Simulation summary

We ran r2SCAN meta-GGA on a carbon–germanium defect pair (C_Si–Ge_Si) in 4H-silicon carbide (4H polytype, charge state 0, point group Cs) and found that its ⟨d(C–C)⟩ over 4 C neighbors of the defect C is 1.675 Å and its net integrated spin magnetization is 0 μ_B.